DFT results

Formula; Space group; Method; Remark; Result
Rh7Ga; Fm-3m, cubic; PET-OMat-S (machine-learned potential); -; "shear modulus (VRH average) 118.8 GPa; E_Hill 303.7 GPa; elastic stiffness constant C11 337.3 GPa; elastic stiffness constant C12 173.0 GPa; elastic stiffness constant C44 152.2 GPa; Hill-averaged Poisson ratio 0.278"
NaCa3Zn2; P4mm; PET-OMat-S (machine-learned potential); -; "shear modulus (VRH average) 11.58 GPa; E_Hill 28.12 GPa; elastic stiffness constant C11 35.92 GPa; elastic stiffness constant C12 10.09 GPa; elastic stiffness constant C13 10.32 GPa; elastic stiffness constant C33 19.88 GPa"
Y5Si2O12; C2/m, monoclinic; MACE-MPA-0 (machine-learned potential); -; "shear modulus (VRH average) 68.70 GPa; E_Hill 179.1 GPa; Hill-averaged Poisson ratio 0.303; v_L (polycrystal) 7.141 km/s; polycrystalline shear wave velocity 3.793 km/s; θ_D from the mean sound velocity 541.2 K"
NaGaPH; P3m1, trigonal; PBEsol; -; "shear modulus (VRH average) 27.67 GPa; E_Hill 67.24 GPa; elastic stiffness constant C11 118.9 GPa; elastic stiffness constant C12 33.14 GPa; elastic stiffness constant C13 16.79 GPa"
Ti6Mo2Cu3Ni; I4mm, tetragonal; EAM (force field); -; "shear modulus (VRH average) 53.73 GPa; E_Hill 141.6 GPa; ω_max(Γ) of the simulation cell 283.2 cm⁻¹; Hill-averaged Poisson ratio 0.318; v_L (polycrystal) 5.527 km/s; polycrystalline shear wave velocity 2.858 km/s"
KNaSb2O4; C2, monoclinic; PBEsol; -; "shear modulus (VRH average) 15.99 GPa; E_Hill 39.87 GPa; ω_max(Γ) of the simulation cell 587.5 cm⁻¹; Hill-averaged Poisson ratio 0.246; v_L (polycrystal) 3.318 km/s; polycrystalline shear wave velocity 1.925 km/s"
Y3Sc5O4; C2; MACE-MPA-0 (machine-learned potential); -; "shear modulus (VRH average) 50.49 GPa; E_Hill 130.1 GPa; ω_max(Γ) of the simulation cell 397.1 cm⁻¹; excess enthalpy over a mechanical mixture of I41/amd Sc2O and I41/amd Y2O 52.02 meV/atom; Hill-averaged Poisson ratio 0.289; v_L (polycrystal) 6.208 km/s"
Sr3Ca3Ag4Zn2; C2/m, monoclinic; PET-OMAD-S (machine-learned potential); -; "shear modulus (VRH average) 18.75 GPa; E_Hill 47.57 GPa; ω_max(Γ) of the simulation cell 163.1 cm⁻¹; excess enthalpy over a mechanical mixture of Cmmm Ca3Ag2Zn and Cmmm Sr3Ag2Zn 14.94 meV/atom; Hill-averaged Poisson ratio 0.268; v_L (polycrystal) 3.437 km/s"
AlGa5N6; R3; PET-OMAD-S (machine-learned potential); -; "shear modulus (VRH average) 103.3 GPa; E_Hill 261.3 GPa; elastic stiffness constant C11 335.7 GPa; elastic stiffness constant C12 130.4 GPa; elastic stiffness constant C13 90.53 GPa; elastic stiffness constant C33 369.7 GPa"
In6Bi3Pt; Cm, monoclinic; PET-OMat-S (machine-learned potential); doubtful: it relaxed to a cell whose proportions differ from the given one's by over 8%; "shear modulus (VRH average) 9.09 GPa; E_Hill 24.87 GPa; ω_max(Γ) of the simulation cell 151.6 cm⁻¹; excess enthalpy over a mechanical mixture of P-3m1 In3Bi2 and P-3m1 In3Pt2 12.92 meV/atom; Hill-averaged Poisson ratio 0.367; v_L (polycrystal) 2.305 km/s"
BaSr5S2Se4; Cm, monoclinic; MACE-MPA-0+D3(BJ) (machine-learned potential); -; "shear modulus (VRH average) 30.10 GPa; E_Hill 74.17 GPa; ω_max(Γ) of the simulation cell 231.6 cm⁻¹; excess enthalpy over a mechanical mixture of P-3m1 Ba3SSe2 and P-3m1 Sr3SSe2 9.415 meV/atom; Hill-averaged Poisson ratio 0.232; v_L (polycrystal) 4.426 km/s"
AgCuTl2Se4; I-42m, tetragonal; PET-OMat-S (machine-learned potential); -; "shear modulus (VRH average) 15.44 GPa; E_Hill 41.42 GPa; elastic stiffness constant C11 56.61 GPa; elastic stiffness constant C12 37.88 GPa; elastic stiffness constant C13 37.73 GPa; elastic stiffness constant C33 53.10 GPa"
BaMgGa3; I-4m2, tetragonal; PET-MAD-S 1.6 (machine-learned potential); -; "shear modulus (VRH average) 33.40 GPa; E_Hill 79.69 GPa; elastic stiffness constant C11 82.01 GPa; elastic stiffness constant C12 22.60 GPa; elastic stiffness constant C13 27.20 GPa; elastic stiffness constant C33 71.46 GPa"
Mo7Ag; P4/mmm, tetragonal; EAM (force field); -; "shear modulus (VRH average) 109.2 GPa; E_Hill 281.1 GPa; elastic stiffness constant C11 364.2 GPa; elastic stiffness constant C12 146.7 GPa; elastic stiffness constant C13 144.7 GPa; elastic stiffness constant C33 383.6 GPa"
Cs3Ag3P2; R-3m, rhombohedral; PET-OMat-S (machine-learned potential); -; "shear modulus (VRH average) 3.99 GPa; E_Hill 11.12 GPa; elastic stiffness constant C11 23.70 GPa; elastic stiffness constant C12 9.67 GPa; elastic stiffness constant C13 15.28 GPa; elastic stiffness constant C33 38.12 GPa"
MgZrO3; R3c, rhombohedral; PBEsol; -; "shear modulus (VRH average) 83.87 GPa; E_Hill 213.8 GPa; elastic stiffness constant C11 289.5 GPa; elastic stiffness constant C12 126.7 GPa; elastic stiffness constant C13 93.62 GPa"